{"formula": "the reaction Mo((CH3)3CN)* + O* → Mo(CH3C(CH2)(CH3)N)* + OH* on Mo(110)", "xc": "harmonic transition-state theory on optB88-vdW//rev-vdW-DF2", "remark": "the same calculation in rev-vdW-DF2 missed its lab check on barriers; a bond is so stretched that an adsorbate may be little more than its pieces; a ligand is bound by another atom than usual; the barrier may be far too high, as the path may not begin at the reactant's lowest pose", "200 °C forward rate constant per site at unit coverages, log10(k/s⁻¹)": -7.1, "300 °C forward rate constant per site at unit coverages, log10(k/s⁻¹)": -3.7, "400 °C forward rate constant per site at unit coverages, log10(k/s⁻¹)": -1.3}